Task: estimate the PBEsol result for AuAsS2 (space group No. 2).
Answer: transverse speed of sound in a polycrystal 1.331 km/s and elastic Debye temperature 155.2 K

Q: What does HSE06 give for In4N2AsSb (space group No. 25)?
A: The transverse speed of sound in a polycrystal is 2.152 km/s and the elastic Debye temperature is 255.0 K.

Task: estimate the r²SCAN result for KNa5O2S (space group No. 8).
Answer: transverse speed of sound in a polycrystal 2.688 km/s and elastic Debye temperature 321.0 K

Q: What does PET-MAD-S 1.6 (machine-learned potential) give for Na2LiInBrCl5 (space group No. 1)?
A: The transverse speed of sound in a polycrystal is 1.791 km/s and the elastic Debye temperature is 200.9 K.